Calculated properties

* the reaction AlH2* → AlH* + H* on Al/Ni-terminated NiAl(110): rev-vdW-DF2 Al-H bond length in the transition state (breaking bond) 2.51 Å, abs(ν_imag) at the TS, rigid slab 379 1/cm, net atomic Bader charges summed over the adsorbate in the transition state 0.46 e, ΔE_ZPE‡ for the forward reaction -0.05 eV
* reaction AlH(N(CH3)2)2* → Al(N(CH3)2)2* + H* on Al/Sc-terminated Al3Sc(111): rev-vdW-DF2 Al-H bond length in the transition state (breaking bond) 1.99 Å, abs(ν_imag) at the TS, rigid slab 313 1/cm, net atomic Bader charges summed over the adsorbate in the transition state -0.78 e, ΔE_ZPE‡ for the forward reaction -0.10 eV
* reaction AlH3(N(CH3)3)* → AlH2(N(CH3)3)* + H* on Al-terminated θ-CuAl2(001) precovered with 21.9 Cu per nm², surface cell area 1.46 nm²: rev-vdW-DF2 (remark: the layer has a lower arrangement that the search missed; the barrier may be far too high, as the path may not begin at the reactant's lowest pose; the surface itself rearranges; counts from the reactant's rearranged layer; the top may be too high, as its layer is in a higher form than the reactant's; the layer is metastable) Al-H bond length in the transition state (breaking bond) 2.00 Å, abs(ν_imag) at the TS, rigid slab 160 1/cm, net atomic Bader charges summed over the adsorbate in the transition state 0.51 e, ΔE_ZPE‡ for the forward reaction -0.07 eV
* the reaction AlH2I* → AlHI* + H* on Al-terminated Al3Ti(110): rev-vdW-DF2 Al-H bond length in the transition state (breaking bond) 2.72 Å, abs(ν_imag) at the TS, rigid slab 496 1/cm, net atomic Bader charges summed over the adsorbate in the transition state -1.41 e, ΔE_ZPE‡ for the forward reaction -0.07 eV
* AlH2Br_ads → AlHBr_ads + H_ads on aluminum-terminated Al3Ta(110): rev-vdW-DF2 Al-H bond length in the transition state (breaking bond) 2.53 Å, abs(ν_imag) at the TS, rigid slab 75 1/cm, net atomic Bader charges summed over the adsorbate in the transition state -1.14 e, ΔE_ZPE‡ for the forward reaction -0.06 eV
* decomposition of surface-bound AlH2I to surface-bound AlHI and hydrogen adatom on Cu(111): rev-vdW-DF2 Al-H bond length in the transition state (breaking bond) 1.97 Å, abs(ν_imag) at the TS, rigid slab 139 1/cm, net atomic Bader charges summed over the adsorbate in the transition state 0.30 e, ΔE_ZPE‡ for the forward reaction -0.06 eV
* AlH3_ads → AlH2_ads + H_ads on aluminum-terminated RuAl(100): rev-vdW-DF2 Al-H bond length in the transition state (breaking bond) 3.27 Å, abs(ν_imag) at the TS, rigid slab 335 1/cm, net atomic Bader charges summed over the adsorbate in the transition state -1.53 e, ΔE_ZPE‡ for the forward reaction -0.08 eV
* reaction AlH(acac)* → Al(acac)* + H* on Al/Ir-terminated IrAl(110), acac: acetylacetonate: rev-vdW-DF2 Al-H bond length in the transition state (breaking bond) 3.02 Å, abs(ν_imag) at the TS, rigid slab 288 1/cm, net atomic Bader charges summed over the adsorbate in the transition state 1.11 e, ΔE_ZPE‡ for the forward reaction -0.08 eV